Calculated properties

polar orthorhombic (Pca21) ZrO2 with Ca on 3.12% of the cation sites and compensating vacancies on 1.56% of the O sites ((001) film at -3% biaxial strain, one quasi-random Zr31CaO63 cell, single domain, axis 1 the long one and 3 along the polarization as counted from fluorite) was studied in r2SCAN+rVV10 (remark: not checked against measurements; functionals disagree widely), where its piezoelectric coefficient e33 equals -0.54 C/m2.
polar orthorhombic HfO2 whose cation sites are 12.5% Y and 6.25% Si, with 3.12% of the O sites vacant to compensate (stress-free, one quasi-random Hf26Y4Si2O62 cell, single domain, axis 1 the long one and 3 along the polarization as counted from fluorite) was studied in DFT-r2SCAN (remark: not checked against measurements; the polar phase is strongly distorted; functionals disagree widely), where its piezoelectric coefficient e33 equals -2.37 C/m2.
Gd,Ta-codoped polar orthorhombic Hf0.5Zr0.5O2 (Pca2₁) with 3.12% Gd and 3.12% Ta on the cation sites (stress-free, one quasi-random Hf15Zr15GdTaO64 cell, single domain, axis 1 the long one and 3 along the polarization as counted from fluorite) was studied in DFT (LDA) (remark: not checked against measurements), where its piezoelectric coefficient e33 equals -1.66 C/m2, its piezoelectric coefficient e31 equals -1.33 C/m2, its piezoelectric coefficient e32 equals -1.54 C/m2, its piezoelectric coefficient e15 equals -0.18 C/m2 and its piezoelectric coefficient e24 equals 0.76 C/m2.
Within DFT (LDA), Ge-substituted wurtzite AlN (cation-site fraction 12.5%) with compensating cation vacancies (cation-site fraction 4.17%) (stress-free, one quasi-random Al40Ge6N48 cell, single domain) (remark: not checked against measurements) is found to have a piezoelectric coefficient e33 of 1.61 C/m2, a piezoelectric coefficient e31 of -0.61 C/m2, a piezoelectric coefficient e15 of -0.37 C/m2 and a clamped-film piezoelectric coefficient e31,f of -1.09 C/m2.